{"compound": "TiV2NbO8", "space_group": "Cmm2", "method": "AM05", "DOS near EF (about ±0.4 eV) [states/eV per atom]": 0.399, "spin polarization ratio near the Fermi energy [%]": 77.86, "maximum local spin moment [Bohr magnetons]": 1.366}
{"compound": "Cr1 Si1", "space_group": "P63/mmc", "system": "spins alternating (11-20) planes", "method": "DFT-r2SCAN", "DOS near EF (about ±0.4 eV) [states/eV per atom]": 0.586, "maximum local spin moment [Bohr magnetons]": 2.376}